DFT results

A sheet of WMoO6 (+2.4% biaxial strain in its plane) was studied in LDA+U (remark: doubtful), where its CBM depth below vacuum equals 7.67 eV. A two-dimensional crystal of NiIBr was studied in DFT (PBEsol) (remark: doubtful), where its CBM depth below vacuum equals 4.75 eV. A sheet of GeSb2Se2Te2 (+1.5% biaxial strain in its plane) was studied in DFT (PBE) (remark: doubtful), where its CBM depth below vacuum equals 5.47 eV. Within DFT (PBEsol), a two-dimensional crystal of PtSe2 (platinum diselenide) (-0.5% uniaxial strain in its plane, at right angles to a shortest lattice vector) is found to have a CBM depth below vacuum of 4.36 eV. Within HSE06@PBE, a two-dimensional crystal of GeSb2SeTe3 (remark: doubtful) is found to have a CBM depth below vacuum of 4.53 eV. A two-dimensional crystal of ZrSnS4 (+1% biaxial strain in its plane) was studied in DFT-LDA, where its CBM depth below vacuum equals 6.51 eV. Within RPBE, a two-dimensional crystal of ScSbSeTe2 (+0.5% uniaxial strain along a shortest lattice vector) (remark: doubtful) is found to have a CBM depth below vacuum of 4.71 eV. Within DFT (PBEsol), a two-dimensional crystal of MoS2 (molybdenum disulfide) is found to have a CBM depth below vacuum of 4.17 eV. Within r2SCAN meta-GGA, a two-dimensional crystal of C (carbon) (+1.5% uniaxial strain in its plane, at right angles to a shortest lattice vector) is found to have a CBM depth below vacuum of 4.32 eV. A two-dimensional crystal of WMoS2Se2 (+0.75% biaxial strain in its plane) was studied in DFT (PBEsol), where its CBM depth below vacuum equals 4.01 eV. A two-dimensional crystal of GeSb2Se4 was studied in rev-vdW-DF2 (remark: doubtful), where its CBM depth below vacuum equals 5.76 eV. A two-dimensional crystal of NaGaI4 (on the lattice of NaAlI4) was studied in RPBE, where its CBM depth below vacuum equals 5.01 eV. A two-dimensional crystal of Al4TeSeS2 was studied in DFT (PBEsol) (remark: doubtful), where its CBM depth below vacuum equals 4.10 eV. Within LAK, a two-dimensional crystal of BiSb5Se9 is found to have a CBM depth below vacuum of 4.50 eV. Within DFT (PBEsol), a sheet of TlGaSSe (remark: doubtful) is found to have a CBM depth below vacuum of 4.61 eV. Within HSE06 hybrid DFT, a sheet of BaGeO2 is found to have a CBM depth below vacuum of 0.94 eV. Within r2SCAN meta-GGA, a two-dimensional crystal of Hf2ZrS4Se2 (+1.6% uniaxial strain along a shortest lattice vector) is found to have a CBM depth below vacuum of 5.04 eV. Within DFT (PBE), a sheet of ZrPtS4 (+2% uniaxial strain in its plane, at right angles to a shortest lattice vector, other dimensions held) is found to have a CBM depth below vacuum of 5.31 eV. Within DFT-LDA, a two-dimensional crystal of Sb2Se2Te (+3% biaxial strain in its plane) is found to have a CBM depth below vacuum of 5.23 eV. A two-dimensional crystal of BiSb3S6 was studied in DFT (PBE) (remark: doubtful), where its CBM depth below vacuum equals 3.86 eV. Within DFT (PBE), a two-dimensional crystal of CaH4ZnO4 (+1% biaxial strain in its plane) is found to have a CBM depth below vacuum of 1.54 eV. A two-dimensional crystal of ordered Mo0.5W0.5Te2 was studied in DFT (PBEsol), where its CBM depth below vacuum equals 3.67 eV. A sheet of BN was studied in r2SCAN meta-GGA, where its CBM depth below vacuum equals 0.80 eV. A two-dimensional crystal of Hf2TiSnS8 was studied in DFT (PBEsol), where its CBM depth below vacuum equals 5.78 eV.